Simulation summary

r2SCAN on HSE06 geometries gives a nitrogen–gallium defect pair (N(As)–Ga(As)) in zinc blende AsGa (charge +1, spin 1/2, about C1 symmetry, nucleus: Ga with 3 As at 2.43 to 2.45 Å and 1 Ga at 2.56 Å, 2.56 Å from the atom with the most spin) a site spin magnetisation (Voronoi-cell integration) of 0.186 electrons.
RPBE on r2SCAN geometries gives an iron substitutional on carbon in CW2 [P-31m] (most stable of the symmetry-inequivalent sites, chemical-potential limits from the pure elements or the onset of spontaneous vacancies, other compounds neglected) (remark: not checked against measurements) a Fe impurity formation energy in the W-rich limit, referenced to bulk Fe of 3.34 eV and a Fe impurity formation energy in the C-rich limit, referenced to bulk Fe of 3.44 eV.
PBEsol at r2SCAN's lattice gives a hydrogen–lanthanum defect pair (H(i)–La(Hf)) in zircon-type HfO4Si (charge state 0, C1 symmetry) a H–O bond length at the defect (96-site supercell, single k-point) of 1.028 Å and a d(H···O) to the closest acceptor faced by the defect H (96-site supercell, 1 k-point) of 1.69 Å.
r2SCAN+rVV10 predicts that one Cd atom on free-standing monolayer 1H-WS2 with a vacancy of one W and all its six S neighbours (where it lands) (remark: this method missed its lab check) has an absolute out-of-plane displacement from the sheet mid-plane of 0.00 Å.
HSE06 ΔSCF on r2SCAN+rVV10 geometries gives a C atom (bonded to 3 H and C; one of 4 alike) of intact adsorbed SiH3(NiPr2) on HfO2(-111) (monoclinic, hydroxylated, 2.3 terminal OH nm⁻² + 2.3 bridging OH nm⁻²) (surface coverage 0.76 nm⁻²) (remark: not checked against measurements) a BE(C 1s) − BE(C 1s, C bonded to 3 H and C in SiH3(NiPr2) gas) of -0.75 eV.
DD-PBE0 on HSE06 geometries gives Ir on Ga's site in wurtzite GaN [P63mc] (charge +1, spin 1/2, about Cs symmetry, nucleus: Ga with 4 N at 1.94 to 1.99 Å, 3.25 Å from the atom with the most spin, mean of 2 alike) (remark: the isotropic part lacks core polarization) a ⁶⁹Ga isotropic hyperfine coupling of 45.9 MHz and a dipolar hyperfine coupling T(⁶⁹Ga) (A∥ = A_iso + 2T) of 3.01 MHz.
ωB97M-V/SMD//B3LYP-D4 with no outer waters gives aqueous [Ag(CH2N5)(OH)]⁻ (linear, singlet, ligand bound by 1 ring N; ligand, in any protonation state: 5-aminotetrazolate) an IAO partial charge of Ag of 0.63 e, an intrinsic atomic orbital charge on the 5-aminotetrazolate ligand of -0.82 e, a hydroxo ligand charge q(OH) from IAO population analysis of -0.81 e and a most positive H atomic charge (IAO) of 0.366 e.
DFT-r2SCAN gives a Si vacancy near the Si2N2O/Si(001) interface (0.9 Å on the Si side of interface 1, site with 2 N and 2 Si bonded neighbours) (remark: one site in one model; shallow levels aren't counted; a nearby site is lower; a lower state of another sort isn't counted; includes a wider rearrangement of the stack; the carrier is trapped on other atoms nearby; its rebonding leaves an atom further out short of a bond) a most stable defect charge state with the Fermi energy at the top of the silicon valence band of 1 e and a stable charge state with the Fermi level at the conduction band minimum of Si of -1 e.